Formula, Case, Functional, Remark, Si 2p3/2 XPS binding energy referred to the vacuum level of the surface before adsorption and calibrated to a single measured peak [eV], EB(Si 2p3/2) − EB(substrate Si 2p3/2) [eV]
adsorbate-free Si(100) with buckled Si-Si dimers in a p(2×2) arrangement, "surface Si atom (bonded to H and 3 Si; 0.3 Å below the adsorbate-free surface's top heavy atom) beside reacted EtSH (split into C2H5S (on Si) and H (on Si)), coverage 0.85 per nm²", PBEsol ΔSCF on r2SCAN+rVV10 geometries, "its lab check passed, but had no case like this; other products may be lower", 104.37, 0.03
a-SiO2 (4.1 OH/nm²), "surface Si atom (bonded to H and 3 O; 3.5 Å below the adsorbate-free surface's top heavy atom) beside reacted SiH3(NiPr2) (split into C6H16NSi (on O) and H (on Si)), coverage 0.69 per nm²", HSE06 ΔSCF on r2SCAN+rVV10 geometries, "its lab check passed, but had no case like this; one small patch, and a learned potential made the glass; the surface is metastable, as it has a lower form; other products may be lower", 108.30, -0.62